Q: What does WC give for Fe7PtNi6 [#123]?
A: The DOS near EF (about ±0.4 eV) is 0.822 states/eV per atom, the DOS spin polarization near EF is -31.56 % and the largest atomic spin magnetic moment is 2.622 μB.

Task: estimate the r2SCAN result for CdScTa [#42] (remark: doubtful: the average over energy may be far from the value at the Fermi level itself, and can even change the other way).
Answer: DOS near EF (about ±0.4 eV) 0.607 states/eV per atom

Q: What does r2SCAN-L give for copper-site bromine in rhombohedral LaCuO3 (1-in-8 replacement)?
A: The DOS near EF (about ±0.4 eV) is 0.216 states/eV per atom.

Task: estimate the r2SCAN result for a neutral chromium vacancy (site 2 of 3) in Ta3VCr7Al [#156] (supercell of 36 atoms).
Answer: DOS near EF (about ±0.4 eV) 0.851 states/eV per atom

Q: What does PBEsol give for Y2IrNi [Fm-3m]?
A: The DOS near EF (about ±0.4 eV) is 0.536 states/eV per atom.

Task: estimate the N12 result for a neutral tantalum vacancy (site 2 of 7) in Ta13W3 [#38] (supercell of 32 atoms).
Answer: DOS near EF (about ±0.4 eV) 1.111 states/eV per atom

Q: What does r2SCAN give for uranium-site zirconium in UFeSi [#62] (25% Zr-doped) (remark: doubtful: the cells may be in different spin or electronic states, so their differences needn't come from the stated change)?
A: The DOS near EF (about ±0.4 eV) is 0.933 states/eV per atom.

Q: What does HSE06 give for Ti7CuAl6 [#10]?
A: The DOS near EF (about ±0.4 eV) is 0.631 states/eV per atom.

Task: estimate the PBEsol result for CaMg4Ge3 [#123].
Answer: DOS near EF (about ±0.4 eV) 0.223 states/eV per atom

Q: What does r2SCAN give for a neutral titanium-on-tungsten antisite defect (site 1 of 3) in Hf3Ti2W3C4 [#156] (supercell of 48 atoms)?
A: The DOS near EF (about ±0.4 eV) is 0.675 states/eV per atom.

Task: estimate the r2SCAN+rVV10 result for Sc4Pd2NiZn [R-3m].
Answer: DOS near EF (about ±0.4 eV) 0.659 states/eV per atom

Task: estimate the SG4 result for scandium-site lanthanum (7-fold site) in Sc4Ir3 [#166] (1-in-16 replacement).
Answer: DOS near EF (about ±0.4 eV) 0.486 states/eV per atom